Computed values

* Mg3PdAu5Zn3 (space group Imm2), +1.5% uniaxial strain along [100], other dimensions held: LDA density of electronic states g(E) within roughly 0.4 eV on either side of the Fermi level 0.258 states/eV per atom
* Hf2CuCo3 (space group #194): r2SCAN formation enthalpy -0.24 eV atom⁻¹